Q: What does HISS give for the (001) surface of V4Rh [C2/m] (15.7 Å film) (remark: doubtful: it includes the strain energy of another functional's geometry)?
A: The surface energy is 3.04 J/m2.

Q: What does r2SCAN+SOC give for ordered W0.75Mo0.25C(11-20) surface [P-6m2] (7.2 Å film) (remark: doubtful: it includes the strain energy of another functional's geometry)?
A: The surface energy is 3.89 J/m2.

Q: What does r2SCAN+rVV10 give for Ti4MnRh3(110) surface [P4/mmm] (10.5 Å film)?
A: The surface energy is 2.50 J/m2.

Q: What does DFT-HSE06 give for the (11-20) surface of Ti2PtCuAl2 [P-6m2] (8.7 Å film) (remark: doubtful: it includes the strain energy of another functional's geometry)?
A: The surface energy is 1.93 J/m2.

Q: What does HSE12s give for the (11-20) surface of TaVB4 [P6/mmm] (6.1 Å film) (remark: doubtful: it includes the strain energy of another functional's geometry)?
A: The surface energy is 2.97 J/m2.

Q: What does DFT-HSE06 give for KAsF6(11-20) surface [R-3m] (11.2 Å film)?
A: The surface energy is 0.07 J/m2.

Q: What does DFT-r2SCAN give for FeNiB2(010) surface [P21/m] (7.5 Å film) (remark: doubtful: it includes the strain energy of another functional's geometry)?
A: The surface energy is 2.76 J/m2.

Task: estimate the SevenNet-l3i5 (machine-learned potential) result for ZrNiGe(100) surface [Pnma] (9.8 Å film).
Answer: surface energy 1.65 J/m2

Q: What does DFT-r2SCAN give for zinc-blende BeO(110) surface (13.4 Å film)?
A: The surface energy is 1.66 J/m2.

Task: estimate the DFT-r2SCAN result for the (110) surface of Mg3HfPd4 [P4/mmm] (4.6 Å film).
Answer: surface energy 1.28 J/m2

Q: What does DFT-HSE06 give for ordered MgS0.5Se0.5(110) surface [I-42d] (6.1 Å film)?
A: The surface energy is 0.57 J/m2.

Q: What does WC give for the (110) surface of MnRhTe [F-43m] (8.6 Å film) (remark: doubtful: it includes the strain energy of another functional's geometry)?
A: The surface energy is 1.13 J/m2.